Simulation summary

rev-vdW-DF2 gives Mo(cyclo-CCHCHCHCHCH)* → Mo* + cyclo-CCHCHCHCHCH* on Mo(111) (remark: this method missed its lab check; no saddle was found on the path) a forward barrier on the proposed reaction coordinate, measured from the adsorbed reactant of 1.13 eV.